At the RPBE//rev-vdW-DF2 level, Ti(HCl)(NH2)Cp adsorbed on N/Ti-terminated TiN(100) (remark: the same calculation in rev-vdW-DF2 missed its lab check; some starts fell apart, so it may be short-lived) shows a formation energy w.r.t. Ti(s) + CH4(g) + HCl(g) + NH3(g) + H2(g) of 7.35 eV.